Simulation summary

Crystal; Space group; Functional; Remark; Formation energy [eV/atom]
hexagonal Y2C; P63/mmc; optPBE-vdW; -; -0.38
ZnAl2Se4; I-4; hybrid DFT (HSE06); doubtful: it includes the strain energy of another functional's geometry; -0.99